First-principles data

[Stillinger-Weber (force field)] monoclinic Hg3CdSeSTe2 (space group Pm): aggregate shear-wave velocity V_S = 1.558 km/s, Debye characteristic temperature from elastic data = 167.7 K
[MACE-MPA-0+D3(BJ) (machine-learned potential)] tetragonal rubidium potassium zirconium chloride (RbKZrCl6) (space group I-4): aggregate shear-wave velocity V_S = 1.313 km/s, Debye characteristic temperature from elastic data = 142.8 K